Simulation summary

Within vdW-DF-C09, LiSbBr4 (R-3m) is found to have a formation energy of -1.03 eV atom⁻¹.
Re2S3Te (Imm2) (at the lattice parameters of W2S3Te) was studied in PBE+D3(BJ), where its average nearest-neighbor distance equals 2.442 angstrom and its mean distance d_avg of the 6 nearest atoms from the Re site equals 2.499 angstrom.
Within PBE0@PBE, AlAs3Ga2 (Imm2) ((001)-plane biaxial strain: -1%) is found to have a calculated band gap of 2.39 eV.
Within PBE, Cu2KNbSe4 (Ama2) (remark: doubtful) is found to have a me* of 1.47 mₑ.
AlAsGa2Sb2 (Imm2) was studied in LDA, where its atomic volume equals 26.0 Å3/atom.
AlAs3In2 (P3m1) (at the lattice parameters of In2AlSb3) was studied in PBE, where its average nearest-neighbor distance equals 2.752 angstrom and its mean distance d_avg of the 4 nearest atoms from the As site equals 2.806 angstrom.
Within PBE, CrO3V (R3c) is found to have a magnetic moment per atom of 0.20 Bohr magnetons per atom.
Ge7Sn (P3m1) (+1.5% biaxial strain in the (0001) plane) was studied in PBE, where its lattice parameter a equals 4.216 angstrom, its unit-cell parameter c equals 13.54 angstrom, its density equals 4.997 g/cm^3, its average nearest-neighbor distance equals 2.527 angstrom, its shortest bond length from Sn to its first coordination sphere equals 2.630 angstrom and its longest Sn–neighbour distance in the first coordination sphere equals 2.699 angstrom.
Within rVV10, HgSeSnTe (R3m) is found to have a DOS near EF (about ±0.2 eV) of 0.427 states/eV per atom and an average band velocity magnitude at EF of 6.910 10⁵ m/s.
Co2Fe3Ni (P2/m) ((100)-plane biaxial strain: -1%) was studied in PBE, where its atomic volume equals 11.3 Å3/atom.
Within PBEsol, Mn3CdZn2 (Cmmm) (remark: doubtful) is found to have a unit-cell parameter c of 3.699 angstrom and a mean distance d_avg of the 12 nearest atoms from the Cd site of 2.728 angstrom.
AgAl3Co (R3m) was studied in PBE, where its atomic volume equals 15.3 Å3/atom.
Ag3Cu3In2 (Pmm2) (uniaxial strain ∥ [100]: -1%) was studied in PBEsol, where its DOS near EF (about ±0.2 eV) equals 0.299 states/eV per atom, its strain energy per atom equals 0.364 meV atom⁻¹ and its uniaxial stress (tension positive) equals -0.732 GPa.
SnTiO3 (Imma) was studied in PBE, where its formation energy equals -2.22 eV atom⁻¹.
MoNb (Cmmm) was studied in r2SCAN, where its DOS near EF (about ±0.2 eV) equals 0.620 states/eV per atom and its average band velocity magnitude at EF equals 7.674 10⁵ m/s.
Within MACE-MPA-0+D3(BJ) (machine-learned potential), YGa4N5 (Immm) is found to have an atomic volume of 10.6 Å3/atom.